ωB97M-V//r2SCAN+rVV10 run on XeF2 on Si(100)(2×1) with a single NH2 and a single H on each dimer, the NH2 groups aligned on one side of the row, coverage 0.85 per nm², reacted: split into Xe (unbound) and 2 × F (on Si), 2 Xe-F bonds opened (remark: not checked against measurements; other products may be lower) finished: energy of reactive adsorption from the gas phase, negative for exothermic adsorption = -7.44 eV
ωB97M-V//r2SCAN+rVV10 run on HBr/α-cristobalite SiO2(101) with 4.9 OCH3 nm⁻², coverage 0.61 per nm², reacted: split into CH3Br (with CH3 from the surface, unbound) and H (on O), 1 Br-H bond opened (remark: not checked against measurements; other products may be lower) finished: energy of reactive adsorption from the gas phase, negative for exothermic adsorption = -0.77 eV
ωB97M-V//r2SCAN+rVV10 run on hexafluorobutadiene adsorbed on bare monoclinic HfO2(001), coverage 0.95 per nm², reacted: split into C4F4 (on Hf and O) and 2 × F (on Hf), 2 C-F bonds opened (remark: not checked against measurements; the surface is metastable, as it has a lower form; other products may be lower) finished: energy of reactive adsorption from the gas phase, negative for exothermic adsorption = -6.03 eV
r2SCAN+rVV10 run on F2 adsorbed on bare Al(111), coverage 0.91 per nm², reacted: split into 2 × F (on Al), 1 F-F bond opened (remark: this method missed its lab check) finished: energy of reactive adsorption from the gas phase, negative for exothermic adsorption = -8.49 eV
rev-vdW-DF2//r2SCAN+rVV10 run on SiHMe3 adsorbed on bare rutile SnO2(110), coverage 0.78 per nm², reacted: split into SiC2H6 (on O) and CH4 (unbound), 1 Si-H and 1 Si-C bonds opened and 1 C-H bond formed (remark: not checked against measurements; electrons probably enter the slab's conduction band, so it's sensitive to the cell and method; depends on the slab's thickness; other products may be lower) finished: energy of reactive adsorption from the gas phase, negative for exothermic adsorption = -3.80 eV
rev-vdW-DF2//r2SCAN+rVV10 run on BF3 adsorbate on a bare β-Si3N4(0001) slab, coverage 0.67 per nm², reacted: split into BF2 (on N and Si) and F (on Si), 1 B-F bond opened (remark: not checked against measurements; the surface is metastable, as it has a lower form; other products may be lower) finished: energy of reactive adsorption from the gas phase, negative for exothermic adsorption = -3.89 eV
ωB97M-V//r2SCAN+rVV10 run on MoCl5 adsorbed at a hydroxylated wurtzite ZnO(0001) surface bearing 5.6 OH in bridging sites per nm², coverage 0.92 per nm², reacted: split into MoCl4 (on O and Zn) and Cl (on Zn), 1 Mo-Cl bond opened (remark: not checked against measurements; the slab has an unscreened polarization field; other products may be lower) finished: energy of reactive adsorption from the gas phase, negative for exothermic adsorption = -5.51 eV
rev-vdW-DF2 run on adsorbed F2 on bare Cu(100), coverage 0.99 per nm², reacted: split into 2 × F (on Cu), 1 F-F bond opened (remark: the same calculation in r2SCAN+rVV10 missed its lab check) finished: energy of reactive adsorption from the gas phase, negative for exothermic adsorption = -6.06 eV